formula & symmetry & system & method & remark & volume [Å³ per atom] \\
\hline
GaAl3As4 & P-3m1 & (11-20) plane strained biaxially by -3.6% & GFN1-xTB (tight binding) & doubtful: it relaxed to a cell whose proportions differ from the given one's by over 8% & 17 \\